At the optB88-vdW//rev-vdW-DF2 level, the reaction Ru(EtCp)2* + O* → Ru(cyclo[C(CH2CH3)CCHCHCH])(EtCp)* + OH* on Ru(10-15) (remark: the same calculation in rev-vdW-DF2 missed its lab check) shows an E_a relative to separately adsorbed reactants of 1.29 eV.

At the r2SCAN+rVV10//rev-vdW-DF2 level, the reaction MoCl* + H* → Mo* + HCl* on Mo/N-terminated β-Mo2N(001) (remark: the same calculation in rev-vdW-DF2 missed its lab check) shows an E_a relative to separately adsorbed reactants of 2.91 eV.

At the RPBE//rev-vdW-DF2 level, the CH₂ + O → CH + OH reaction with all species adsorbed on Mo(110) shows an E_a relative to separately adsorbed reactants of 1.16 eV.

At the optB88-vdW//rev-vdW-DF2 level, the reaction Mo(N(CH3)2)2* + H* → Mo(N(CH3)2)* + HN(CH3)2* on Si-terminated hexagonal MoSi2(10-11) (remark: the same calculation in rev-vdW-DF2 missed its lab check; a lower path, on which other bonds change too, may exist) shows an E_a relative to separately adsorbed reactants of 1.62 eV.

At the r2SCAN+rVV10//rev-vdW-DF2 level, the reaction Rh(cod)(Cp)* + H* → Rh(cod)* + CpH* on Rh(111) (cod: 1,5-cyclooctadiene) (remark: the same calculation in rev-vdW-DF2 missed its lab check; the path may rise further; only an estimate, as no saddle converged; the slab's lower magnetic state isn't used) shows an E_a relative to separately adsorbed reactants of 1.06 eV.

According to RPBE//rev-vdW-DF2, the CCHCH₂CCCH₂CH₂CO + O → CCHCHCCCH₂CH₂CO + OH reaction with all species adsorbed on Ir(211) has an E_a relative to separately adsorbed reactants of 1.43 eV.

At the r2SCAN+rVV10//rev-vdW-DF2 level, AlH₃F(a) + WOF₃(a) → WHOF₃(a) + AlH₂F(a) on a W(110) surface (remark: the same calculation in rev-vdW-DF2 missed its lab check; the saddle is only one stage's, and another may be higher; DFT didn't follow the whole path) shows an E_a relative to separately adsorbed reactants of 1.35 eV.

At the rev-vdW-DF2 level, the reaction Ta((CH3)3CN)(N(CH3)2)3* + H* → Ta((CH3)3CN)(N(CH3)2)2* + HN(CH3)2* on Al-terminated Al3Ta(110) (remark: this method missed its lab check) shows an E_a relative to separately adsorbed reactants of 1.13 eV.

According to optB88-vdW//rev-vdW-DF2, the reaction Ni(CH2CHCH2)(Cp)* + H* → Ni(Cp)* + CH3CHCH2* on Ni/Si-terminated NiSi(111) (remark: the same calculation in rev-vdW-DF2 missed its lab check; the barrier may be far too high, as the path may not begin at the reactant's lowest pose; only an estimate, as no saddle converged) has an E_a relative to separately adsorbed reactants of 1.42 eV.

At the rev-vdW-DF2 level, the hydrogen-transfer step HCOOH* + Me-amd* → HCOO* + HMe-amd* over Cu(111) (HMe-amd: N,N'-dimethylacetamidine, Me-amd: N,N'-dimethylacetamidinate) (remark: this method missed its lab check; the top lies below the separated reactants or products) shows an E_a relative to separately adsorbed reactants of -0.01 eV.

According to rev-vdW-DF2, the TiBr₄ + H → TiBr₃ + HBr reaction with all species adsorbed on N/Ti-terminated TiN(100) (remark: this method missed its lab check; freeing the products takes more than this barrier; only an estimate, as no saddle converged; a reactant or product has no intact minimum) has an E_a relative to separately adsorbed reactants of 1.90 eV.

According to r2SCAN+rVV10//rev-vdW-DF2, TiBr₄* + AlH₂* → AlH₂Br* + TiBr₃* on Al₃Ti(110) (Al termination) (remark: the same calculation in rev-vdW-DF2 missed its lab check; may include the slab's own magnetism; the program warned about an electronic state) has an E_a relative to separately adsorbed reactants of 0.18 eV.

At the RPBE//rev-vdW-DF2 level, the reaction of adsorbed Al(N(CH₃)₂) with adsorbed H to form adsorbed Al and adsorbed HN(CH₃)₂ on the Al/Ni-terminated NiAl(110) surface (remark: the saddle is only one stage's, and another may be higher; DFT didn't follow the whole path) shows an E_a relative to separately adsorbed reactants of 1.62 eV.

According to RPBE//rev-vdW-DF2, the reaction CH3CC* + O* → CH2CC* + OH* on Ni(111) has an E_a relative to separately adsorbed reactants of 1.30 eV.

According to rev-vdW-DF2, the reaction H2* + I* → HI* + H* on Al-terminated γ-TiAl(110) (remark: this method missed its lab check; probably too high; only an estimate, as no saddle converged) has an E_a relative to separately adsorbed reactants of 1.57 eV.

According to rev-vdW-DF2, the reaction SiH4* + I* → SiH3* + HI* on Si-terminated TaSi2(10-12) (remark: this method missed its lab check; the surface itself rearranges; the barrier may be far too high, as the path may not begin at the reactant's lowest pose) has an E_a relative to separately adsorbed reactants of 1.58 eV.

At the r2SCAN+rVV10//rev-vdW-DF2 level, the reaction Al(N(CH3)2)2* + ScCl3* → Al(N(CH3)2)2Cl* + ScCl2* on Al/Sc-terminated Al3Sc(111) (remark: the same calculation in rev-vdW-DF2 missed its lab check) shows an E_a relative to separately adsorbed reactants of 1.02 eV.